crystal	system	method	remark	result
a 6-atom Mo cluster on monolayer WSe2	lowest form found, unreacted with the surface	r²SCAN+rVV10	this method missed its lab check; rests on an intact structure that is metastable against reacting with the surface	fragmentation energy, N → 4 + 2 atoms, both fragments adsorbed 4.80 eV
6-atom Pt cluster on the Ag(111) surface	lowest-energy structure found, unreacted with the surface	RPBE	the same calculation in r2SCAN+rVV10 missed its lab check; rests on an intact structure that is metastable against reacting with the surface; the program warned about an electronic state	fragmentation energy, N → 4 + 2 atoms, both fragments adsorbed 1.98 eV
adsorbed tungsten cluster of 6 atoms on clean GaN(10$\bar{1}$0)	lowest-energy structure found, unreacted with the surface	HSE06+D3(BJ)//r²SCAN+rVV10	the same calculation in r2SCAN+rVV10 missed its lab check; a larger cell may hold a lower, longer shape; rests on an intact structure that is metastable against reacting with the surface; the flat form isn't level	fragmentation energy, N → 4 + 2 atoms, both fragments adsorbed 3.20 eV
a 6-atom Rh cluster on α-cristobalite SiO2(101) with 2.4 OSiMe3 and 2.4 OH per nm²	lowest form found, unreacted with the surface	HSE06+D3(BJ)//r²SCAN+rVV10	the same calculation in r2SCAN+rVV10 missed its lab check; may include a change of the surface itself; an atom lies within the surface; rests on an intact structure that is metastable against reacting with the surface	fragmentation energy, N → 4 + 2 atoms, both fragments adsorbed 3.06 eV
6-atom Mo cluster on the Rh(111) surface	lowest-energy structure found, unreacted with the surface	r²SCAN+rVV10	this method missed its lab check; rests on an intact structure that is metastable against reacting with the surface; the program warned about an electronic state; the slab's magnetism may be an artefact	fragmentation energy, N → 4 + 2 atoms, both fragments adsorbed 1.17 eV
Rh_6 on clean β-Mo$_{2}$N(001)	lowest-energy structure found, unreacted with the surface	RPBE	the same calculation in r2SCAN+rVV10 missed its lab check; rests on an intact structure that is metastable against reacting with the surface	fragmentation energy, N → 4 + 2 atoms, both fragments adsorbed 0.42 eV; fragmentation energy, N → 3 + 3 atoms, both fragments adsorbed 0.41 eV